DFT results

Q: What does vdW-DF-cx give for Cd2I3Cl (R-3m) (+0.8% biaxial strain in the (0001) plane)?
A: The calculated E_gap is 1.92 eV.

Task: estimate the WC result for orthorhombic Pd₄HfSi (Pmmn, no. 59).
Answer: density of states N(E) averaged over approximately EF ± 0.4 eV 0.443 states/eV per atom